compound  system  functional  energy gap between the two lowest electronic configurations found at 0.9 Å [eV]  energy gap between the two lowest electronic configurations found at 1 Å [eV]  energy gap between the two lowest electronic configurations found at 1.1 Å [eV]  energy gap between the two lowest electronic configurations found at 1.2 Å [eV]  energy gap between the two lowest electronic configurations found at 1.3 Å [eV]  energy gap between the two lowest electronic configurations found at 1.4 Å [eV]
an isolated pair of neutral Cr and Mn atoms  lowest electronic state found  scalar-relativistic r2SCAN  0.37  0.23  0.17  0.06  0.01  0.02